Calculated properties

1. combined attack of HF and H$_3$O⁺ on a Zr(OH)$_2$F-OZr(OH)$_3$ cluster representing ZrO$_2$ with Zr–O bond rupture in aqueous medium, via initial addition of the incoming ligand to the metal, 1 M etchant as a preformed complex, 3 added explicit waters: PBE0-D3(BJ)/SMD//B3LYP-D4 (remark: this method missed its lab check; includes the metal's uptake of water; the metal may hold too few waters; forms with a further bridge, which can be much lower, were left out) ΔG(separated reactants → reactant complex) at 25 °C -107.6 kJ/mol, Gibbs energy ΔG at 25 °C of transition state 2 (2 hydrogen transfers) referenced to infinitely separated reactants -106.8 kJ/mol, G$_{rel}$ of the 3rd TS (Zr-O bond-breaking step, T = 25 °C, zero at isolated reactants) -93.5 kJ/mol
2. amorphous oxide with a metal composition of In:Ga:Zn = 1:3:6, O atom (bonded to 1 In, 1 Ga and 2 Zn; 3.31 Å from the defect) at an O vacancy holding two H (charge +2; as one H on metal and a hydroxyl; the missing O was bonded to 4 Zn; nearest metals Zn at 1.8 Å, Zn at 2.1 Å, Zn at 2.7 Å, Zn at 2.9 Å and Ga at 3.5 Å): LAK on r2SCAN geometries (remark: such values missed their lab check; a learned potential made the glass) NQCC C_Q for ¹⁷O -3.45 MHz
3. polar orthorhombic (Pca21) HfO2 with La on 6.25% of the cation sites and compensating vacancies on 1.56% of the O sites, (001) film at 0% biaxial strain, one quasi-random Hf30La2O63 cell, single domain, axis 1 the long one and 3 along the polarization as counted from fluorite: PBEsol (remark: not checked against measurements) piezoelectric strain coefficient d$_{33}$,f of a clamped thin film, normal to the film plane -3.91 pm/V
4. CaF2 (Fm-3m), La on Ca's site next to interstitial F, in its lowest form at each charge: HSE06 (remark: not checked against measurements) ε(+1/0) − E$_v$ 1.24 eV, linear pressure coefficient of ε(+1/0) − E$_{VBM}$ -16 meV/GPa, linear pressure coefficient of E$_{CBM}$ − ε(+1/0) 92 meV/GPa
5. clean Pt(111), ordered monolayer of the carboxylic acid C12H22O2 (R-COOH → RCOO* + ½ H2, R = undec-10-enyl), molecular coverage 5 nm⁻², 1 per periodic cell: rev-vdW-DF2 (remark: this kind of calculation missed its lab check; such changes were mostly too negative) overlayer-induced change in work function ΔW -1.81 eV
6. Ga vacancy near the amorphous HfO$_2$/amorphous InGa$_3$Zn$_2$O$_8$ interface, 3.0 Å from interface 1 on the amorphous InGa$_3$Zn$_2$O$_8$ side: HSE06 (remark: one site in one model; the glass itself may hold the carrier; the defect moves or rebonds away from this site; includes a wider rearrangement of the stack; this method missed its lab check) E$_t$ − E$_v$ (+3/+2), a-InGa$_3$Zn$_2$O$_8$ 0.78 eV
7. non-crystalline SiO$_2$ with free OH at an areal density of 1.4 nm⁻², etch step (*O)3Si(OH) + H2O(g) → (*O)2Si(OH)2 + *OH (H2O breaking the Si-O back bond), at the Si atom initially coordinated to four O atoms at 1.62, 1.63, 1.65 and 1.66 Å, breaking the 1.66 Å bond, 1.45 nm² supercell: r2SCAN+rVV10 (remark: one patch of a glass that a learned potential made; one site of one small amorphous model; the surface is metastable, as it has a lower form) newly formed Si–O bond distance in the product state 1.64 angstrom, newly formed O–H bond distance in the product state 0.97 angstrom
8. a-Al$_2$O$_3$ with F at an areal density of 7.2 × 10¹⁴ cm⁻², etch step *AlF2 + *O + HF(g) + HF(g) → *AlF2-F + *O-H + HF(g) (HF splitting its H-F bond over AlF2 and O, with a second HF as the proton's relay), site with one Al initially bonded to two F (1.65, 1.72 Å) and two O (1.79, 1.82 Å), cell area 1.11 nm²: r2SCAN+rVV10 (remark: not checked against measurements; a better way to the gas may need less; a higher saddle may lie on the way; a lower path may exist; one patch of a glass that a learned potential made; one site of one small amorphous model; the barrier may be largely the molecule's release from another site; the surface is metastable, as it has a lower form) overall activation barrier including desorption (largest uphill energy difference from any state to a later one) 1.43 eV
9. gaseous SiH3(SiMe3), name: (trimethylsilyl)silane: binary-encounter-Bethe (BEB) theory on Hartree-Fock orbitals with an ωB97M-V threshold (remark: this method missed its lab check) total electron ionization (EI) cross-section maximum 16.4 Å²
10. the reaction H2O2* → 2 OH* on Rh(111) precovered with 1.3 hfac per nm², 1.57 nm² cell, hfac: hexafluoroacetylacetonate: r2SCAN+rVV10//rev-vdW-DF2 (remark: the same calculation in rev-vdW-DF2 missed its lab check on clean surfaces' barriers; the saddle is mainly another motion than the bond's breaking; the slab's lower magnetic state isn't used) reverse reaction barrier with respect to separately adsorbed products 3.05 eV
11. adsorbed CF$_2$C(O)CHC(CF)O → adsorbed CC(O)CHC(CF$_2$)O + adsorbed F on η2-CuAl(001) with Al/Cu termination, lattice axes labelled so that b < c < a: rev-vdW-DF2 (remark: not checked against measurements) ΔE$_{rxn}$ (species adsorbed separately) -2.48 eV
12. θ-CuAl$_2$(001) (Al-terminated)/WC-type TaN(0001) (N-terminated) CSL interface with Co in place of Cu, 1 solute per 1.08 nm², 3:15 surface unit cell match, twist angle 15°, TaN strain 0.1% and -3.7%: r²SCAN (remark: not checked against measurements; an idealized interface, with no sites tried inside the TaN; the fracture surfaces are metastable; the conductor would break within itself first) free surface segregation energy, bulk CuAl$_2$ substitutional site → CuAl$_2$ fracture surface (negative when surface-bound) -0.09 eV
13. one Cr atom on free-standing pristine graphene, at 4% biaxial tension: rev-vdW-DF2 on r2SCAN+rVV10 geometries (remark: not checked against measurements; assumes that the spin changes freely) activation energy for penetration of the sheet from its lowest-energy site 5.77 eV
14. reaction in water in which H$_2$O$_2$ oxidizes the Si–H bond of SiH(SiH$_3$)$_2$–H (a molecular model of silicon), explicit solvation by 6 extra waters, 1 molar etchant, oxidation in more than one elementary step: LC-ωPBE-D3(BJ)/SMD//B3LYP-D4 (remark: this method missed its lab check) ΔG(separated reactants → reactant complex) at 25 °C 28.9 kJ/mol, Gibbs energy of activation Δ‡G for TS1 measured from the isolated reactants (formation of the Si-O bond, 25 °C) 109.8 kJ/mol, Gibbs free energy of the intermediate (adduct) relative to the separated reactants at 25 °C 98.4 kJ/mol, ΔG(TS2) vs. separated reactants (O–H formation, Si–H and O–O scission, H transfer, 25 °C) 168.7 kJ/mol, Gibbs energy ΔG of the post-reactive complex relative to the reactants at infinite separation (25 °C) -378.7 kJ/mol
15. amorphous oxide of In and Ga in the atomic ratio 1:5, O atom (bonded to 3 Ga; 2.99 Å from the defect) (the lower in shift of 2 such) at an O vacancy holding one H (charge +1; as H on metal; the missing O was bonded to 1 In and 2 Ga; nearest metals Ga at 2.0 Å, In at 2.1 Å, Ga at 3.0 Å, Ga at 3.1 Å and Ga at 3.6 Å): r²SCAN (remark: not checked against measurements; a learned potential made the glass; without the cell's charged background, about 0.2 eV higher per unit of positive charge; with the core hole its sign may differ) O 1s binding energy shift without final-state effects, relative to the O average in the defect-free film 0.59 eV, defect-induced initial-state shift in the O 1s binding energy of the same atom 0.07 eV
16. an adatom of N on free-standing monolayer MoSi2N4: HSE06 (remark: not checked against measurements) binding energy of the free neutral atom to the sheet (positive if bound) -0.01 eV
17. monoclinic HfO2 (P21/c), Al on Hf's site next to W on Hf's site, charge -2, spin 3/2, about C1 symmetry, nucleus: Hf with 7 O at 2.02 to 2.27 Å, 3.36 Å from the atom with the most spin: PBEsol on HSE06 geometries atomic spin population (Voronoi partitioning) 0.020 electrons
18. amorphous oxide of Ga and Zn in the atomic ratio 1:5, O atom (of a hydroxyl; neighbours Zn at 2.01 Å (which has 4 O), Zn at 2.03 Å (4 O), Zn at 2.07 Å (4 O); H at 0.968 Å; 0.97 Å from the defect) at interstitial H (charge +1; as a hydroxyl; nearest metals Zn at 2.3 Å, Zn at 2.5 Å, Zn at 2.5 Å, Zn at 2.6 Å and Zn at 2.7 Å): LAK ΔSCF on r2SCAN geometries (remark: a learned potential made the glass; without the cell's charged background, about 0.2 eV higher per unit of positive charge) XPS chemical shift ΔE$_b$ of the O 1s level relative to its mean in the defect-free film 1.99 eV
19. the aqueous cleavage of the Si-H bond of SiH(OH)2-H by HF2⁻, 3 further explicit waters, etchant at 1 mol/L, associative path: DLPNO-CCSD(T)/CBS//B3LYP-D4 plus ωB97M-V/SMD solvation (remark: this method missed its lab check) Gibbs free energy of activation ΔG‡ at 25 °C for the greatest climb from the reactants or any previously reached minimum 58.2 kJ/mol, base-10 logarithm of the per-bond Eyring rate in s⁻¹ at 25 °C and an etchant concentration of 1 mol L⁻¹ 2.6
20. As1 Ga1, palladium substituting for gallium, net magnetization 2 μB (q = -1), 1 μB (q = -2): HISS (remark: the spin is unsure; from an extrapolated curve; such barriers missed their lab check, and real ones can be far lower) E$_b$,n (classical, CC diagram, q = -1 before capture) 0.20 eV, height of the crossing point above the initial-state minimum in the configuration coordinate diagram, hole capture at q = -2 1.98 eV
21. vitreous La$_2$Hf$_2$O$_7$, reaction Hf-O + NH3 → Hf-NH2 + H-O of one molecule with one Hf-O bond, for cleavage of one typical Hf–O bond of length 2.02 Å, Hf center bound to 6 O, departing O bound to 2 Hf and 1 La, angles at O of 104° and 138° to the bond: rev-vdW-DF2 on r2SCAN+rVV10 geometries (remark: barely checked against measurements; a learned potential made the glass; other bonds change too; probably about 0.2 eV too low, to judge by coupled cluster on molecules; the search is unsure in glasses with a metal; includes the molecule's move from another atom, where it may react more easily; the attacked bond doesn't fully break) E$_{act}$ with respect to the molecule's most favorable state next to the bond 1.07 eV
22. rhombohedral Bi2Te3 (R-3m), Be on Bi's site: r2SCAN+rVV10 with HSE06 band edges + a hydrogenic model with r2SCAN's band mass (remark: spin-orbit coupling matters here, and is left out; this method missed its lab check) acceptor ionization energy (0/-1) 0.00 eV, E$_c$ − ε(0/-1) 0.84 eV
23. amorphous oxide of In and Zn in the atomic ratio 1:5, In atom (bonded to 5 O; to 6 O without the defect; 2.50 Å from the defect) at an O vacancy (charge 0; the missing O was bonded to 1 In and 3 Zn; nearest metals Zn at 1.7 Å, Zn at 1.7 Å, Zn at 1.7 Å, In at 2.5 Å and In at 3.4 Å): r²SCAN (remark: not checked against measurements; a learned potential made the glass; with the core hole its sign may differ) In 1s binding energy shift without final-state effects, relative to the In average in the defect-free film 0.05 eV, defect-induced initial-state shift in the In 1s binding energy of the same atom 0.28 eV
24. tetragonal Pt2 Si1 (I4/mmm), freestanding nanowire (growth direction [110], diameter 0.65 nm), periodic Pt$_8$Si$_4$ cell of 12 atoms, current parallel to the wire, at 300 K: PBEsol on rescaled r2SCAN geometries (remark: not checked against measurements; partly reconstructed from the ideal cut) ballistic conductance at E − E$_F$ = -0.2 eV 2.15 G₀, ballistic conductance at E − E$_F$ = -0.1 eV 2.59 G₀, ballistic conductance at E − E$_F$ = +0.1 eV 2.30 G₀, ballistic conductance at E − E$_F$ = +0.2 eV 2.96 G₀
25. amorphous Al$_2$O$_3$ film on amorphous In$_3$GaZn$_2$O$_8$, Ga atom (bonded to 4 O at 1.86 to 1.89 Å; 2.9 Å from the defect's centre; 1.2 Å into the amorphous In3GaZn2O8 from the interface) at an O vacancy (charge +2; 1.1 Å into the amorphous In3GaZn2O8 from the interface) in a stack: PBEsol ΔSCF on HSE06 geometries (remark: atoms' shifts narrowly missed their lab check; one small model of the interface; includes a wider rearrangement of the stack) Ga 2p core-level shift relative to the same atom in the defect-free structure 0.56 eV, initial-state Ga 2p binding energy shift relative to the same atom in the defect-free structure 0.56 eV, Ga 2p chemical shift due to final-state effects, relative to the same atom in the defect-free system 0.00 eV
26. amorphous In-Ga-Zn oxide (In:Ga:Zn = 3:1:1), O atom (bonded to 2 In and 2 Zn; 2.56 Å from the defect) at interstitial H (charge +1; as a hydroxyl; nearest metals Zn at 2.3 Å, Zn at 2.5 Å, In at 2.6 Å, In at 2.8 Å and In at 2.8 Å): r²SCAN (remark: such values missed their lab check; a learned potential made the glass; includes a lasting rearrangement of the glass) NQCC C_Q for ¹⁷O -2.83 MHz, EFG asymmetry parameter η 0.67
27. clean TiC(100), ordered monolayer of the thiol C8H18S (R-SH → RS* + ½ H2, R = octyl): BEEF-vdW on rev-vdW-DF2 geometries (remark: not checked against measurements; a small difference, which magnifies errors) incremental reaction energy per added molecule (3.57 → 4.29 nm⁻², negative if exothermic) 0.4 eV, incremental reaction energy per added molecule (4.29 → 5.36 nm⁻², negative if exothermic) -0.7 eV
28. clean Cu(111), one impact of a neutral 50 eV Ar atom, approach at 30° from perpendicular, extrapolated incoming path passing two first-layer Cu atoms at 0.53 and 1.92 Å, target temperature 0 K, depth increasing inward from the highest host atom: r2SCAN molecular dynamics (remark: one trajectory, not a mean) nearest-neighbor distance of the projectile at t = 0.8 fs 3.98 angstrom, nearest-neighbor distance of the projectile at t = 5 fs 3.45 angstrom, nearest-neighbor distance of the projectile at t = 9.2 fs 2.98 angstrom, nearest-neighbor distance of the projectile at t = 13.4 fs 2.58 angstrom, nearest-neighbor distance of the projectile at t = 17.6 fs 2.05 angstrom, nearest-neighbor distance of the projectile at t = 22.1 fs 1.46 angstrom
29. baddeleyite (ZrO$_2$), fluorine–yttrium defect pair (F$_\text{O}$–Y$_\text{Zr}$), charge +1, spin 1/2, on the O site with 3 Zr at a mean 2.09 Å, about C1 symmetry, nucleus: Zr with 7 O at 2.05 to 2.28 Å, 2.18 Å from the atom with the most spin: HSE06 quadrupole interaction constant eQV_zz/h for zirconium-91 20.3 MHz, EFG asymmetry parameter η 0.63, atomic spin population (Voronoi partitioning) -0.014 electrons, s-projected spin magnetization within the atom's PAW sphere -0.002 electrons, net p-electron spin within the atom's projector augmented-wave sphere -0.001 electrons, d-projected spin magnetization within the atom's PAW sphere -0.011 electrons
30. HCl* on SiCl-precovered Ni-terminated δ-Ni$_2$Si(100) (cell axes ordered b < a < c, 9.6 SiCl per nm²), slab cell with a surface area of 1.05 nm²: rev-vdW-DF2 Cl-H bond length of the adsorbed species 1.30 angstrom
31. clean Au(111), ordered monolayer of the amine C6H7N (R-NH2 → RNH2*, R = phenyl), molecular coverage 3.43 nm⁻², 1 per periodic cell: rev-vdW-DF2 (remark: this kind of calculation missed its lab check; such tilts were far too large; without the herringbone reconstruction) tail tilt angle θ from the surface normal 54 °
32. pristine TiN(100), surface Ti atom (bonded to 5 N, and to Cl of the adsorbate; level with the adsorbate-free surface's top heavy atom; one of 5 alike) beside the adsorbed product of the step WCl5 → WCl4* + Cl*, adsorbed at an areal density of 0.86/nm²: r2SCAN+rVV10 (remark: may be in another magnetic state; the product may have lower forms) minimum Ti–N bond length 2.05 angstrom, max. Ti-N bond distance 2.19 angstrom, Ti–Cl(ads) bond length 2.48 angstrom